Computed values

Task: estimate the HSE06 hybrid DFT result for the La_Zr defect in zirconium silicate [#141] (charge 0, spin 1/2, about C1 symmetry, nucleus: Si with 4 O at 1.59 to 1.65 Å, 1.65 Å from the atom with the most spin) (remark: the defect's images may have set the spin's place; the isotropic part lacks core polarization).
Answer: smallest-magnitude principal value of the ²⁹Si hyperfine tensor 23.0 MHz, middle principal silicon-29 HFC value by magnitude 25.4 MHz and silicon-29 hyperfine interaction along the principal axis of strongest coupling 26.2 MHz

Task: estimate the r2SCAN with HSE06 band edges result for C on In's site in InAl3P4 [P-43m] (an ordered alloy) (remark: this method missed its lab check).
Answer: most positive thermodynamically stable charge state 1 e and lowest stable charge state -1 e

Task: estimate the CCSD(T)//ωB97X-D3(BJ) result for the gas-phase ion-pair formation e⁻ + YCl3(NCMe) → YCl3⁻ + MeCN⁺ + e⁻ (NCMe: acetonitrile) (remark: not checked against measurements).
Answer: thermochemical threshold at 0 K 11.96 eV

Task: estimate the DD-RSH-CAM result for the Rh_Al defect in ordered In0.5Al0.5P [#115].
Answer: minimum Rh–P interatomic distance in charge state -1 2.38 Å, displacement of Rh from the lattice site in charge state -1 0.00 Å, minimum Rh–P interatomic distance in charge state -2 2.36 Å and displacement of Rh from the lattice site in charge state -2 0.23 Å

Q: What does PBE0-D3(BJ)//ωB97X-D3(BJ) give for gas-phase dissociative attachment (e + Fe(CO)4(N2) → N2 + Fe(CO)4⁻) (remark: not checked against measurements; the double hybrid and the other functionals disagree)?
A: The thermochemical threshold at 0 K is -1.71 eV.

Q: What does r2SCAN meta-GGA give for Ti on Si's site at the perfect 60° dislocation in Si [Fd-3m] (Burgers vector 1/2⟨110⟩, line along ⟨110⟩, glide plane (111), core structure: glide set, with a 5/7 ring and its core atoms paired along the line, one defect per 15.4 Å of line)?
A: The distance between titanium and its closest atom in the bulk, charge 0 is 2.50 Å, the Lowdin charge of Ti, bulk defect in charge state 0 is 0.92 e and the relaxation volume in the bulk, charge state 0 is 9.2 Å3.

Task: estimate the harmonic transition-state theory on r2SCAN+rVV10//rev-vdW-DF2 result for the reaction Sc(Me-amd)3* → Sc(CH3NC(CH3)NCH2)(Me-amd)2* + H* on Al/Sc-terminated Al3Sc(111) precovered with 15.3 Al per nm² (2.03 nm² cell, Me-amd: N,N'-dimethylacetamidinate) (remark: the same calculation in rev-vdW-DF2 missed its lab check on clean surfaces' barriers; the surface itself rearranges; the layer rearranges into a higher form than its reference, and a lower one may exist; may be too fast, as any rise to the separated fragments isn't counted).
Answer: log₁₀ of the forward rate constant k_f (s⁻¹) at 200 °C -4.8, log₁₀ of the forward rate constant k_f (s⁻¹) at 300 °C -1.8, log₁₀ of the forward rate constant k_f (s⁻¹) at 400 °C 0.3 and reactive sticking coefficient at 300 °C (log10) 0.0

Task: estimate the r2SCAN meta-GGA result for F_i in a-In-Ga-Zn-O (In:Ga:Zn = 3:1:2) (charge -1, as a fluoride ion, with F bonded to In at 2.18 Å, Ga at 2.32 Å, In at 2.34 Å, Zn at 2.50 Å) (remark: a learned potential made the glass).
Answer: maximum harmonic wavenumber ν̃_max of the defect atoms, host held fixed 367 cm-1 and Bader charge on that F atom -0.81 e

Q: What does DFT (PBEsol) give for the band of the skeletal bend at C bonded to three C and N (mixed with the rock of CH3 bonded to C; the 2nd highest in wavenumber of 3 such; one mode per cell) at the reacting site before the step O-H* + O-SiH2(NHtBu)* → (O)2SiH2* + tBuNH2 (earlier: SiH2(NHtBu)2 binds at O-H and loses NHtBu as tBuNH2) on InGaZnO4 (amorphous, surface OH: 6.9 nm⁻²) (1.2 nm² cell) (remark: such values missed their lab check in r2SCAN+rVV10; one small patch, and a learned potential made the glass)?
A: The ν̃_harm is 377 cm-1.

Q: What does HSE06 ΔSCF on r2SCAN+rVV10 geometries give for a surface Hf atom (bonded to 6 O, and to Cl of the adsorbate; 3.1 Å below the adsorbate-free surface's top heavy atom) beside intact adsorbed GeCl4 on a-HfO2 functionalized with OH at 6.7 groups/nm² (coverage 0.84 per nm²) (remark: its lab check passed, but had no case like this; one small patch, and a learned potential made the glass; at best metastable, as a reacted form is lower; less sure for a transition metal in a compound)?
A: The Hf 4f7/2 chemical shift referenced to the substrate's own Hf 4f7/2 line is 0.59 eV.

Q: What does DFT-LDA give for Hf0.5Zr0.5O2 (polar orthorhombic Pca2₁) doped with Be on 3.12% of the cation sublattice and charge-balanced by vacancies on 1.56% of O sites (clamped to the polar phase's (111) plane at -2% biaxial strain, in its own lowest orientation, one quasi-random Zr16Hf15BeO63 cell) (remark: not checked against measurements)?
A: The total energy difference with respect to the Pca2_1 ferroelectric film is 0.0 meV per formula unit.

Task: estimate the harmonic transition-state theory on r2SCAN+rVV10//rev-vdW-DF2 result for the reaction NH3* → NH2* + H* on Mo(110) precovered with 12.5 CO per nm² (1.12 nm² cell) (remark: the same calculation in rev-vdW-DF2 missed its lab check on clean surfaces' barriers).
Answer: log10 of the reverse reaction rate per site in s⁻¹ at unit coverages and 300 °C 0.3

Q: What does HSE06 on r2SCAN+rVV10 geometries give for Hf0.5Zr0.5O2 in the polar orthorhombic Pca2_1 structure with N substituted on 3.12% and F on 3.12% of the anion sites (stress-free, one quasi-random Hf16Zr16O60N2F2 cell, uniform polarization reversal with oxygen crossing the cation planes, through Pbcm)?
A: The calculated electronic band gap (at the transition state) is 5.1 eV.

Task: estimate the r2SCAN meta-GGA result for an In atom (bonded to 5 O; 3.42 Å from the defect) at an O vacancy with one H 2.7 Å away (charge -1; as H on metal; the missing O was bonded to 2 In and 2 Zn; the metals nearest to the vacant site are In at 1.7 Å, Zn at 1.9 Å, In at 2.0 Å, Zn at 2.7 Å and Ga at 3.6 Å) in amorphous multicomponent oxide with In, Ga and Zn cations in a mole ratio of 5:1:6 (remark: such values missed their lab check, which had only other elements; a learned potential made the glass; it may ionize in a larger cell; metals trap two of the electrons, and in HSE06 such forms are almost never as stable as charge +1).
Answer: ¹¹⁵In quadrupolar coupling constant C_Q 184 MHz and electric field gradient asymmetry parameter 0.70

Task: estimate the harmonic transition-state theory on r2SCAN+rVV10//rev-vdW-DF2 result for the reaction Ti(CH3NCH2)* → Ti* + CH3NCH2* on Si/Ti-terminated C54-TiSi2(131) (axes a < b < c) (remark: the same calculation in rev-vdW-DF2 missed its lab check on barriers; no saddle was found on the path).
Answer: log₁₀ of the forward rate constant k_f (s⁻¹) at 200 °C 5.6, log₁₀ of the forward rate constant k_f (s⁻¹) at 300 °C 7.0, log₁₀ of the forward rate constant k_f (s⁻¹) at 400 °C 8.0 and log10 of the reverse reaction rate per site in s⁻¹ at unit coverages and 300 °C 11.2

Q: What does r2SCAN+rVV10 give for the reaction Si-O + H2S → Si-SH + H-O of one molecule with one Si-O bond in organosilicate glass (SiCOH) with one methyl group to each Si (modelled as Si22C22O33H66) (at one 1.62 Å bond picked as typical, with the attacked Si bonded to 3 O and 1 C, and the leaving O to 2 Si at an angle of 148° to the bond) (remark: barely checked against measurements; the glass is a bond-switching model; probably about 0.2 eV too low, to judge by coupled cluster on molecules)?
A: The E_TS (vs. free gas + empty glass) is 1.68 eV and the E_act with respect to the molecule's most favorable state next to the bond is 2.12 eV.

Task: estimate the r2SCAN meta-GGA result for Mg-doped Σ9 (221)[1-10] symmetric tilt grain boundary of fcc Rh (substituting for Rh 3.6 Å from the boundary plane, one solute atom per 0.87 nm²) (remark: this method missed its lab check).
Answer: solute segregation energy, referenced to a substitutional site in bulk Rh (negative values favour segregation) -0.18 eV

Q: What does ωB97M-V/C-PCM//B3LYP-D4 give for the cleavage of the Si–O bond by aqueous HF2⁻ in the Si(OSiH3)(OH)2-OSiH3 cluster model of SiO2 (4 further explicit waters, etchant at 1 mol/L, an alternative to the lowest path found, associative path) (remark: this method missed its lab check)?
A: The activation free energy at 25 °C (largest rise from the reactants or any earlier minimum) is 58.5 kJ mol⁻¹.

Q: What does HSE06 hybrid DFT give for wurtzite-type Zn0.67Mg0.33O containing Sc at 12.5% of cation sites and charge-balancing cation vacancies at 6.25% of cation sites (stress-free, one quasi-random Zn23Mg16Sc6O48 cell, single domain) (remark: the same calculation in r2SCAN+rVV10 missed its lab check; uncertain, as one strain is very soft; functionals disagree widely)?
A: The piezoelectric charge constant d33 is 41.6 pm/V.

Task: estimate the r2SCAN+rVV10 result for ZnEt2 adsorbed on bare monoclinic WO3(001) (coverage 0.92 per nm², intact) (remark: the gap nearly closes, so it's sensitive to the cell and method; at best metastable, as a reacted form is lower in r2SCAN+rVV10).
Answer: Q_Bader(adsorbate), net 0.13 e and shift in the local vacuum level above the surface upon adsorption -0.42 eV

Task: estimate the DFT-LDA result for Mn substituting for Co at the Σ5 (310)[001] symmetric tilt grain boundary of fluorite CoSi2 (1.12 solute atoms per nm²) (remark: a lower structure may exist).
Answer: Mn impurity moment 2.32 Bohr magnetons

Task: estimate the DFT-LDA result for HfO2 (polar orthorhombic Pca2₁) doped with Gd on 12.5% of the cation sublattice and charge-balanced by vacancies on 3.12% of O sites ((001) film at -2% biaxial strain, one quasi-random Hf28Gd4O62 cell, uniform polarization reversal with oxygen crossing the cation planes, through Pbcm) (remark: the same calculation in r2SCAN+rVV10 missed its lab check; real films switch at far lower fields).
Answer: ideal coercive field from the steepest point of the switching energy profile, forward 24.0 MV/cm and intrinsic coercive field for backward switching, from the steepest slope of the energy path 16.7 MV/cm

Q: What does HSE06 on r2SCAN+rVV10 geometries give for polar HfO2 (Pca2_1, No. 29) with 12.5% Y occupancy of the cation positions, the dopants grouped on adjoining sites and 3.12% of the O positions left empty to compensate (stress-free, Hf28Y4O62 cell, uniform polarization reversal through the tetragonal structure)?
A: The calculated electronic band gap (at the transition state) is 5.8 eV.

Q: What does r2SCAN-D4/SMD//B3LYP-D4 give for the cleavage of the Ge–Si bond by aqueous OH⁻ in the GeH2(SiH3)-SiH3 cluster model of SiGe (no further explicit waters, etchant at 1 mol/L, direct path with no adduct) (remark: this method missed its lab check; the change with temperature is unreliable; with so few waters the barrier may be far off; ωB97M-V's barriers for Ge and SiGe are far above those from measured etch rates)?
A: The log10 of the Eyring rate constant per bond (s⁻¹) at 80 °C and 1 M etchant is 2.0.

Q: What does r2SCAN+rVV10 give for the reaction O-AlEt2* + H2 → O-AlHEt* + C2H6 (co-reactant's ligand exchange; following O-H* + AlEt3 → O-AlEt2* + C2H6; the grafted Al is bonded to one O and one OH of the surface) on α-cristobalite SiO2(101) with 4.9 single silanols per nm² (1.63 nm² cell) (remark: not checked against measurements; includes a rearrangement after desorption)?
A: The gaseous product desorption energy is -0.36 eV.

Task: estimate the RPBE at r2SCAN's lattice result for Ga on As's site next to Si on As's site in zinc-blende GaAs [F-43m] (charge -1, Cs symmetry) (remark: the structure may be metastable in r2SCAN).
Answer: average Si–Ga bond length (4 bonds of the defect Si, 64-site supercell, single k-point) 2.405 Å

Task: estimate the transition-state theory with Eckart tunneling on ωB97M-V//ωB97X-D3(BJ) result for the gas-phase ligand exchange Hf(N(CH3)2)3Cp + SiH2Cl2 → Hf(N(CH3)2)2CpCl + SiH2ClN(CH3)2 (remark: not checked against measurements; overstated, as the saddle lies below the reactants).
Answer: log10 per-collision reaction probability (HPL, 100 °C) -8.5, log10 per-collision reaction probability (HPL, 200 °C) -8.5, log10 per-collision reaction probability (HPL, 300 °C) -8.4 and log10 per-collision reaction probability (HPL, 400 °C) -8.3

Task: estimate the DD-r2SCAN result for F_O-Li_Be in wurtzite beryllium oxide [#186] (in its lowest form at each charge) (remark: not checked against measurements).
Answer: relaxation volume at charge +1, Fermi level at the top of the valence band 6.5 Å3, relaxation volume of the defect with charge +1, electron chemical potential at the CBM 14.7 Å3, slope of defect formation energy vs. (001) biaxial tensile strain, charge state +1, Fermi level at VBM -155 meV/%, strain derivative of the defect formation energy for uniaxial stress along [100] (tensile strain positive), charge state +1, E_F at the VBM, minimum over defect orientations -64 meV/% and max. dE_f/dε over orientations (uniaxial stress ∥ [100], tensile ε > 0, q = +1, E_F = E_VBM) -56 meV/%

Task: estimate the r2SCAN meta-GGA result for an O atom (bonded to 2 Ga and 2 Zn; to 2 Ga and 1 Zn without the defect; 3.06 Å from the defect) at interstitial H (charge +1; as a hydroxyl; nearest metals Ga at 2.4 Å, Zn at 2.7 Å, Ga at 2.8 Å, Zn at 2.8 Å and Ga at 3.4 Å) in amorphous Ga-Zn oxide (Ga:Zn = 1:1) (remark: such values missed their lab check; a learned potential made the glass).
Answer: C_Q (e²qQ/h) of ¹⁷O 2.27 MHz and electric field gradient asymmetry parameter 0.76

Task: estimate the rev-vdW-DF2 result for the SiH3Cl* → SiH3* + Cl* elementary reaction on Si-terminated MnP-type RhSi ((011) facet, axes b < a < c) with an F precoverage of 10.1 per nm² (1.58 nm² cell) (remark: this method missed its lab check on clean surfaces' barriers; the layer has a lower arrangement that the search missed; the barrier may be too high, as the path starts above the reactants' lowest state; the surface itself rearranges; counts from the reactant's rearranged layer; the top may be too high, as its layer is in a higher form than the reactant's; may include a further rebuilding of the surface; a lower path, on which other bonds change too, may exist; DFT didn't follow the whole path).
Answer: transition-state energy referenced to the vapour-phase reactant 2.86 eV

Task: estimate the LAK on r2SCAN geometries result for a Ga atom (bonded to 4 O at 1.79 to 1.91 Å) (the lower in coupling of 2 such) in amorphous In-Ga oxide (In:Ga = 1:5) (defect-free, quenched sample 4) (remark: such values missed their lab check; a learned potential made the glass).
Answer: ⁷¹Ga quadrupole coupling C_Q (eQV_zz/h) 20.4 MHz

Task: estimate the r2SCAN meta-GGA result for a regular O atom near the interface of Al2O3 on cation-terminated In0.5Ga0.5As(001) (1.2 Å into the amorphous Al2O3 from interface 1, the upper cation-terminated (001) face of In0.5Ga0.5As against Al2O3, total charge +1, reaction: H in a bond of the channel → H on the interface's O) (remark: one path at one site in one model; the bonds that change differ from those named; not checked against measurements).
Answer: activation energy of the forward reaction 1.17 eV, barrier height for the reverse reaction 1.55 eV and energy of reaction (final minus initial state) -0.38 eV